Calculations on O interstitial migration in zinc-blende ZnS (path: the lowest for long-range travel, charge 0) with GGA-PBEsol (remark: not checked against measurements) yield a migration energy ΔEm of 1.26 eV, a pressure derivative of the migration barrier, dE_m/dP of 0.1 Å^3, a minimum ∂Em/∂ε_biax over orientations, (001) plane, tensile strain positive of -22 meV/%, a strain derivative of the migration barrier for biaxial strain in the (001) plane (tensile positive), maximum over orientations of 42 meV/%, a lower limit over orientations of the slope of hopping barrier versus tensile strain, uniaxial loading along [110] of -11 meV/% and a maximum strain derivative of the migration barrier over orientations, uniaxial stress along [110] (tensile strain positive) of 26 meV/%.

With a collision-limit estimate on ωB97M(2)//PBE0-D3(BJ), we obtain for the gas-phase reaction Ir(C5Me5)(CO)2 → Ir(CO)2 + C5Me5 (remark: not checked against measurements; far from the other functionals; spin-orbit coupling is treated only roughly) a log10 of an upper bound on the high-pressure rate constant in s⁻¹ at 200 °C of -27.4, a log10 of an upper bound on the high-pressure rate constant in s⁻¹ at 300 °C of -19.2 and a log10 of an upper bound on the high-pressure rate constant in s⁻¹ at 400 °C of -13.4.

With HSE, we obtain for a-InGaZnO (In:Ga:Zn = 2:1:1) with one O atom replaced by F (at an O site originally bonded to Ga at 1.79 Å, Zn at 1.93 Å, In at 2.08 Å, Fermi level at the conduction band minimum, against ½F2 and ½O2) (remark: a learned potential made the glass; not checked against measurements; one site in one model) an energy required to form the defect in charge state +1 of -1.02 eV and an energy required to form the defect in charge state -1 of 1.57 eV.

With optB88-vdW//rev-vdW-DF2, we obtain for the reaction MoH2Cp2* → MoH2(cyclo[CCHCHCHCH])(Cp)* + H* on Mo/N-terminated β-Mo2N(001) (remark: the same calculation in rev-vdW-DF2 missed its lab check; it probably has a faster way to split) an activation energy from the adsorbed reactant of 0.55 eV and a TS energy vs. gas-phase reactant of -3.27 eV.

Calculations on Fe impurity in molybdenum (Im-3m, no. 229) with optB86b-vdW on r2SCAN geometries (remark: the same calculation in r2SCAN missed its lab check on differences between solutes) yield an equilibrium activation energy for diffusion by the vacancy mechanism, relative to its most stable site of 3.88 eV.

With r2SCAN on HSE06 geometries, we obtain for a B self-interstitial (Bᵢ) in c-boron nitride (charge +2, spin 1/2, about C3v symmetry, nucleus: B with 3 N at 1.48 Å and 3 B at 1.72 Å, part of the defect and with the most spin) (remark: this charge is never the stable one) a boron-11 quadrupole coupling constant (QCC) of -1.95 MHz and a local spin population from Voronoi analysis of 0.523 electrons.

With transition-state theory with Eckart tunneling on PBE0-D3(BJ)//ωB97X-D3(BJ), we obtain for the gas-phase formation of WO(CH₃O)F₃ and HF from WOF₄ and CH₃OH by protonolysis (remark: the same calculation in ωB97M-V missed its lab check on rates) a base-10 logarithm of the limiting high-pressure rate constant k∞ in cm³ molecule⁻¹ s⁻¹ at 100 °C of -14.3, a base-10 logarithm of the limiting high-pressure rate constant k∞ in cm³ molecule⁻¹ s⁻¹ at 200 °C of -14.2, a base-10 logarithm of the limiting high-pressure rate constant k∞ in cm³ molecule⁻¹ s⁻¹ at 300 °C of -14.1 and a base-10 logarithm of the limiting high-pressure rate constant k∞ in cm³ molecule⁻¹ s⁻¹ at 400 °C of -14.1.

With B2GP-PLYP-D3(BJ)//ωB97X-D3(BJ), we obtain for the gas-phase dissociative electron attachment e⁻ + IrOCl → IrCl + O⁻ (remark: not checked against measurements) a thermochemical threshold at 0 K of 4.22 eV.

With B2GP-PLYP-D3(BJ)//ωB97X-D3(BJ), we obtain for the gas-phase dissociative electron attachment e⁻ + iPr → CMe2⁻ + H (parent molecule: isopropyl radical) (remark: not checked against measurements) a thermochemical threshold at 0 K of 4.12 eV.

Calculations on the reaction Al(Me-amd)I* → AlI* + Me-amd* on Al-terminated θ-CuAl2(001) (Me-amd: N,N'-dimethylacetamidinate) with optB88-vdW//rev-vdW-DF2 (remark: this method puts whole depositions too far uphill) yield an energy of reaction with all species adsorbed separately of 0.35 eV.

Calculations on the gas-phase reaction SiF(NMe2)3 → Si(NMe2)3 + F with ωB97M-V//PBE0-D3(BJ) yield a bond dissociation enthalpy at 298 K of 686.5 kJ/mol, a reaction Gibbs energy, ΔrG, at T = 298 K and p = 1 bar of 641 kJ/mol, a reaction Gibbs energy, ΔrG, at T = 500 K and p = 1 bar of 610 kJ/mol and a reaction Gibbs energy, ΔrG, at T = 700 K and p = 1 bar of 579 kJ/mol.

With HSE, we obtain for Ga-V co-doped m-ZrO₂ (P21/c), 6.25 cat% Ga and 6.25 cat% V (stress-free, one quasi-random Zr28Ga2V2O64 cell) (remark: not checked against measurements) a pseudocubic short-axis length of 5.119 Å, an intermediate pseudocubic lattice parameter of 5.133 Å and a long-axis lattice parameter of the pseudocubic cell of 5.355 Å.

Calculations on Lomer edge dislocation with an Ru interstitial in silicon (Fd-3m, no. 227) (Burgers vector 1/2⟨110⟩, line along ⟨110⟩, glide plane (001), core structure: 5/7 ring, one defect per 15.4 Å of line) with HSE06 on r2SCAN geometries (remark: the same calculation in r2SCAN missed its lab check; the crystal between the cell's cores is strongly sheared) yield a defect–dislocation binding energy for q = 0, positive for attraction of 0.41 eV and a defect–dislocation binding energy for q = -1, positive for attraction of 0.93 eV.

With PBEsol + defect scattering theory, we obtain for Cl on the Al site in Al3Lu (#221) (remark: not checked against measurements) a residual resistivity increase per at.% of defects, dilute limit of 22.3 μΩ cm per at.%.

Calculations on an O atom (bonded to 2 In, 1 Ga and 1 Zn; 2.76 Å from the defect) at interstitial H (charge -1; as a hydroxyl; nearest metals Zn at 2.5 Å, Ga at 2.9 Å, In at 2.9 Å, Ga at 2.9 Å and In at 3.0 Å) in amorphous In-Ga-Zn-O (In:Ga:Zn = 3:1:2) with LAK on r2SCAN geometries (remark: such values missed their lab check; a learned potential made the glass; it may ionize in a larger cell; metals trap two of the electrons, and in HSE06 such forms are almost never as stable as charge +1) yield a C_Q(¹⁷O) of 3.06 MHz.

Calculations on the reaction N-H* + Hf(NEtMe)4 → N-Hf(NEtMe)3* + HNEtMe (first ligand exchange) on alpha-cristobalite SiO₂ (101) with NH₂ sites at an areal density of 4.9 per nm² (1.63 nm² cell) with transition-state theory on HSE06-D3(BJ)//r2SCAN+rVV10 (remark: r2SCAN+rVV10 missed its lab check on barriers; the surface is metastable, as it has a lower form) yield a log10 of the rate coefficient in s⁻¹ for crossing the barrier out of the adsorbed state at 100 °C of 5.2, a log10 of the rate coefficient in s⁻¹ for crossing the barrier out of the adsorbed state at 200 °C of 6.7, a log10 of the rate coefficient in s⁻¹ for crossing the barrier out of the adsorbed state at 300 °C of 7.7 and a log10 of the rate coefficient in s⁻¹ for crossing the barrier out of the adsorbed state at 400 °C of 8.4.